Calculated properties

r2SCAN meta-GGA gives trigonal Zn2CdMg3S6 (P3m1) a lowest Γ-point phonon frequency excluding acoustic modes (imaginary reported as negative) of 35.70 1/cm, a Tr(κ_L)/3 at 300 K of 9.824 W/m·K, a lattice thermal conductivity perpendicular to the c axis at 300 K of 12.32 W/m·K and a mean phonon thermal conductivity κ_ph at 300 K, excluding phonon-isotope scattering of 10.24 W/m·K.
MACE-MPA-0 (machine-learned potential) predicts that rhombohedral AlAg2Sr (R3m) has a lowest Γ-point phonon frequency excluding acoustic modes (imaginary reported as negative) of 64.05 1/cm.
MACE-MPA-0 (machine-learned potential) predicts that TaMo3N4 (P-3m1) has a lowest Γ-point phonon frequency excluding acoustic modes (imaginary reported as negative) of 91.28 1/cm.
DFT (PBEsol) predicts that rhombohedral In5NAs3Sb (R3m) (0.5 GPa) has a lowest Γ-point phonon frequency excluding acoustic modes (imaginary reported as negative) of 25.66 1/cm.
DFT (PBEsol) predicts that trigonal LaBaNaCl6 (P3) (keeping the NaBaLaBr6 lattice) has a lowest Γ-point phonon frequency excluding acoustic modes (imaginary reported as negative) of 17.87 1/cm.
r2SCAN meta-GGA gives rhombohedral Ga3In2P5 (R3m) a lowest Γ-point phonon frequency excluding acoustic modes (imaginary reported as negative) of 45.45 1/cm, a Tr(κ_L)/3 at 300 K of 30.66 W/m·K, a lattice thermal conductivity perpendicular to the c axis at 300 K of 34.60 W/m·K and a mean phonon thermal conductivity κ_ph at 300 K, excluding phonon-isotope scattering of 31.48 W/m·K.
DFT (PBEsol) predicts that trigonal Sn2Ni2ScLa (P-3m1) (3 GPa) has a lowest Γ-point phonon frequency excluding acoustic modes (imaginary reported as negative) of 94.97 1/cm.
r²SCAN+D3(BJ) gives cubic SnI4 (P-43m) a lowest Γ-point phonon frequency excluding acoustic modes (imaginary reported as negative) of 39.92 1/cm.
LC-ωPBE predicts that tetragonal Al2CuNaSe4 (I-4) has a lowest Γ-point phonon frequency excluding acoustic modes (imaginary reported as negative) of 57.16 1/cm.
HSE06 hybrid DFT predicts that PdPt5Ag2 (Immm) has a lowest Γ-point phonon frequency excluding acoustic modes (imaginary reported as negative) of 79.32 1/cm.
PET-OMAD-S (machine-learned potential) gives Ag2CuSiTe4 (I-42m) (+3% uniaxial strain along [001]) a lowest Γ-point phonon frequency excluding acoustic modes (imaginary reported as negative) of 43.38 1/cm.
DFT (PBEsol) gives triclinic Ga3AlCaO7 (P1) (uniaxial strain ∥ [010]: -1%) a lowest Γ-point phonon frequency excluding acoustic modes (imaginary reported as negative) of 82.47 1/cm.